Calculated properties

1. VF₅ [P2₁]: r2SCAN with spin–orbit coupling spin splitting of the valence band 1 meV, spin-splitting energy ΔE (CB) 0.00 meV
2. AgSbSeS [R3m]: r2SCAN with spin–orbit coupling spin splitting of the valence band 46 meV, spin-splitting energy ΔE (CB) 20 meV, spin-splitting coefficient αCB 0.22 eV Å
3. TiGeO₃ [I4/m]: r2SCAN with spin–orbit coupling spin splitting of the valence band 0.00 meV, α (VB spin splitting) 0.00 eV Å, spin-splitting energy ΔE (CB) 0.00 meV, spin-splitting coefficient αCB 0.00 eV Å
4. C₃₀H₃₂N₂ [P-1]: r2SCAN with spin–orbit coupling spin splitting of the valence band 0.00 meV, α (VB spin splitting) 0.00 eV Å, spin-splitting energy ΔE (CB) 0.00 meV, spin-splitting coefficient αCB 0.00 eV Å
5. SrLu₂O₄ [Pnma]: r2SCAN with spin–orbit coupling spin splitting of the valence band 0.00 meV, α (VB spin splitting) 0.00 eV Å, spin-splitting energy ΔE (CB) 0.00 meV, spin-splitting coefficient αCB 0.00 eV Å
6. C13H15NO4S [P21]: r2SCAN with spin–orbit coupling spin splitting of the valence band 0.00 meV, spin-splitting energy ΔE (CB) 0.00 meV
7. C₆H₇N₃ [P2₁/c]: r2SCAN with spin–orbit coupling spin splitting of the valence band 0.00 meV, α (VB spin splitting) 0.00 eV Å, spin-splitting energy ΔE (CB) 0.00 meV, spin-splitting coefficient αCB 0.00 eV Å
8. RbPbInCl₄ [I4mm]: r2SCAN with spin–orbit coupling spin splitting of the valence band 0.00 meV, spin-splitting energy ΔE (CB) 35 meV, spin-splitting coefficient αCB 0.78 eV Å